r²SCAN + spin-orbit coupling gives hole carriers in antarcticite (CaCl₂·6H₂O) a Seebeck coefficient at 600 K (doping 1e+18 per cm³) of 765 μV/K, a Seebeck coefficient at 600 K (doping 1e+19 per cm³) of 566 μV/K, a Seebeck coefficient at 600 K (doping 1e+20 per cm³) of 368 μV/K and a Seebeck coefficient at 600 K (doping 1e+21 per cm³) of 171 μV/K.
r²SCAN+U gives ZnNiGeO₄ (space group P4₁22, #91) (remark: without LO-TO splitting) a top optical phonon of 727 cm-1.
r2SCAN predicts that SrCuP₂O₇ (space group P2₁/c, #14) has a nearest neighbours (P–O) of 1.50 Å, a nearest neighbours (Cu–O) of 1.91 Å and a nearest neighbours (Sr–O) of 2.50 Å.
r²SCAN + spin-orbit coupling gives electrons in Sc2(CN2)3 (space group R-3c) a Seebeck coefficient at 900 K (doping 1e+18 per cm³) of -848 μV/K, a Seebeck coefficient at 900 K (doping 1e+19 per cm³) of -650 μV/K, a Seebeck coefficient at 900 K (doping 1e+20 per cm³) of -452 μV/K and a Seebeck coefficient at 900 K (doping 1e+21 per cm³) of -254 μV/K.
r2SCAN gives SrLaMgTaO₆ (space group Pc, #7) a calculated least direct gap with spin-orbit coupling of 4.60 eV.
r2SCAN predicts that La₂CrO₂Se₂ (space group P1̄, #2) has a highest phonon frequency of 529 cm-1, a highest longitudinal phonon frequency at gamma of 529 cm-1, a mean phonon frequency of 207 cm-1, a Debye temperature of the mean phonon frequency of 397 K, a widest phonon gap of 44 cm-1 and a zero point energy of 38.5 meV/atom.
r²SCAN+rVV10 gives Sr₆Te₅Se (space group C2/m, #12) a calculated least direct gap of 2.67 eV and a calculated band gap with spin-orbit coupling of 1.86 eV.
r²SCAN + spin-orbit coupling gives hole carriers in rock-salt ScAs (space group Fm3̄m, #225) (remark: The undoped crystal's own electrons and holes change the coefficient by 10 μV/K or more up to 10²¹ per cm³ at 300 K, up to 10²¹ at 600 K and up to 10²¹ at 900 K, and the second set's often at heavier doping and lower temperature too. Those values, of which some even have their sign reversed, hang on the overlap, and on giving electrons and holes the same relaxation time. r2SCAN can close a real gap. HSE06 gives these bands no gap) a Seebeck coefficient at 900 K (doping 1e+18 per cm³) of -14 μV/K, a Seebeck coefficient at 900 K (doping 1e+19 per cm³) of -13 μV/K, a Seebeck coefficient at 900 K (doping 1e+20 per cm³) of -12 μV/K and a Seebeck coefficient at 900 K (doping 1e+21 per cm³) of 2 μV/K.
r2SCAN predicts that KH₂PO₂ (space group C2/c, #15) has a rms displacement along one axis at 298 K (K) of 0.161 Å, a rms displacement along one axis at 298 K (H) of 0.275 Å, a rms displacement along one axis at 298 K (P) of 0.161 Å and a rms displacement along one axis at 298 K (O) of 0.180 Å.
HSE06 predicts that the inner-shell 3d5/2 electrons of Zr atoms in ZrSnTe (space group P4/nmm, #129) has a binding energy from the Fermi level of 179.27 eV.
r2SCAN gives BaLaAgO₃ (space group P2₁/m, #11) a mean on site force constant (Ag) of 143 N/m, a mean on site force constant (Ba) of 103 N/m, a mean on site force constant (La) of 178 N/m and a mean on site force constant (O) of 117 N/m.
r2SCAN gives SrCaAl₂Si₂N₆ (space group P1, #1) a refractive indices for light polarised (at θ = 30° from z and φ = 80° from x) of 2.088, a refractive indices for light polarised (at θ = 85° from z and φ = 180° from x) of 2.114 and a refractive indices for light polarised (at θ = 60° from z and φ = −87° from x) of 2.148.